Calculated properties

r2SCAN gives the lanthanum palladium aluminum germanide La2PdAl4Ge2 (space group No. 139) an ω_p of 3.64 eV, a √⟨v_F²⟩ of 4.92 ×10⁵ m/s, a ρλ of 19.1 ×10⁻¹⁶ Ω m², a min. plasma freq. of 1.95 eV, an ω_p,max of 4.24 eV and a ρλ product along the best axis of 14.3 ×10⁻¹⁶ Ω m². r2SCAN predicts that the scandium platinum indium silicide Sc2Pt4InSi (space group No. 38) has an ω_p of 3.16 eV, a √⟨v_F²⟩ of 5.27 ×10⁵ m/s, a ρλ of 28.3 ×10⁻¹⁶ Ω m², a min. plasma freq. of 2.09 eV, an ω_p,max of 4.61 eV and a ρλ product along the best axis of 14.1 ×10⁻¹⁶ Ω m². r2SCAN gives Mg2Ni3In2 (space group R-3m) an ω_p of 4.80 eV, a √⟨v_F²⟩ of 6.30 ×10⁵ m/s, a ρλ of 13.9 ×10⁻¹⁶ Ω m², a min. plasma freq. of 4.12 eV, an ω_p,max of 5.11 eV and a ρλ product along the best axis of 12.6 ×10⁻¹⁶ Ω m². r2SCAN+rVV10 gives Hf2SbSe6 (space group No. 12) an ω_p of 1.67 eV, a √⟨v_F²⟩ of 3.60 ×10⁵ m/s, a ρλ of 67.7 ×10⁻¹⁶ Ω m², a min. plasma freq. of 0.77 eV, an ω_p,max of 1.98 eV and a ρλ product along the best axis of 48.1 ×10⁻¹⁶ Ω m².